According to Boltzmann equation in the hybrid HSE06, with Ca's mass set to 137, PbSb2O6-type CaSb$_{2}$O$_{6}$ (temperature: 300, mass of: Ca, mass: 137.0) has an average lattice thermal conductivity at 300 K from the Boltzmann transport equation (HSE06, mass of one element changed) of 10.14 W/m-K, a κ$_{L}$ along the highest-κ$_{L}$ direction with one element's mass modified (BTE, HSE06, 300 K) of 12.47 W/m-K, a smallest principal value of the HSE06 BTE lattice thermal conductivity tensor at 300 K with the mass of one element artificially altered of 5.48 W/m-K, a HSE06 BTE anisotropy factor of κ$_{lat}$ (max/min over directions) at T = 300 K with the mass of one atomic species changed of 2.28, a mean lattice thermal conductivity κ$_{l}$ at 300 K from HSE06 Boltzmann transport, with all elements monoisotopic and one assigned a different mass of 10.38 W/m-K and a HSE06-BTE average phonon linewidth normalized by frequency at 300 K with mass substitution on one element of 0.82 %.
At the r²SCAN+rVV10 level, Li$_{2}$BeI$_{4}$ [No. 121] shows an average volume per atom of 33 Å^3/atom.
According to r2SCAN meta-GGA, Y3RuO6 [R-3] has a ρ$_{calc}$ of 5.91 g/cm^3, an energy relative to competing phases of 57 meV per atom and an atomization energy per atom of 6.69 eV/atom.
According to HSE06, with r²SCAN's spin-orbit correction, Ba$_{2}$YAg$_{5}$S$_{6}$ [No. 12] has a calculated absorber energy bandgap (E$_{g}$) in the photodiode of 2.24 eV.
According to r²SCAN+U, CaCu$_{2}$O$_{3}$ [No. 65] has an incompressibility of 120 GPa.
According to DFT (PBEsol), Mg$_{3}$In$_{2}$S$_{6}$ [No. 12] has a G-modulus of 39 GPa and a modulus of elasticity of 97 GPa.
According to Boltzmann equation in the hybrid HSE06, wurtz-stannite AgCd$_{2}$GaS$_{4}$ has a HSE06 BTE fraction of phonon thermal conductivity arising from intermode tunneling at 300 K of 3.85 %, a max/min LTC anisotropy at 300 K (DFT-HSE06 + BTE) of 1.09, a lattice thermal conductivity along the least conductive direction at 300 K (BTE, HSE06) of 2.51 W/m-K, an average frequency-normalised phonon broadening at 300 K at the HSE06 level of 2.1 % and a direction-averaged lattice thermal conductivity κ$_{lat}$ at 300 K from the HSE06 phonon BTE of 2.65 W/m-K.
According to r²SCAN, static, by perturbation theory, Sr$_{3}$TiTa$_{4}$O$_{15}$ [No. 7] has a static SHG coefficient d for parallel polarizations in the optimal direction of 9.56 pm/V and a powder d$_{eff}$ in the static limit of 5.56 pm/V.
According to r²SCAN+rVV10, a (101)-oriented surface of Ag$_{2}$Ga$_{2}$Te$_{3}$Se [No. 5] has a surface energy γ of 0.4 J m-2.
According to r²SCAN+rVV10, Cu$_{2}$GaBS$_{4}$ [No. 82] has a highest principal lattice thermal conductivity (LTC) at 300 K from an r2SCAN phonon BTE calculation of 7.92 W/m-K.
According to HSE06+D3, Sb$_{2}$TeSe$_{2}$ [No. 160] (temperature: 300) has a lattice part of the thermal conductivity parallel to c at 300 K (Boltzmann transport theory, HSE06 hybrid DFT) of 0.85 W/m-K.
According to r2SCAN meta-GGA, NaNb$_{2}$O$_{4}$ [No. 57] has a ρ$_{calc}$ of 5.02 g/cm^3, an energy relative to competing phases of 74 meV per atom, an atomization energy per atom of 6.18 eV/atom and a Fermi-level density of states of 0.11 per eV per atom.
At the strained cells' stresses (r²SCAN) level, Cu2ZnGeSe2S2 [C2] shows a longitudinal elastic constant supplied to AMSET of 120 GPa.
According to r²SCAN+rVV10, Ta$_{7}$S$_{12}$ [No. 12] (remark: the magnetic order is undecided) has a magnetic moment of 0.0 μB/atom.
According to the Bethe-Salpeter equation (on r²SCAN's bands, from G0W0's gap), MgZrO$_{3}$ [No. 161] has a calculated excitation energy of the lowest bright exciton (using the G0W0 quasiparticle gap) of 6.23 eV.
At the HSE06 hybrid DFT level, CsSnS$_{3}$ [No. 2] shows a magnetic moment of 0.0 μB/atom.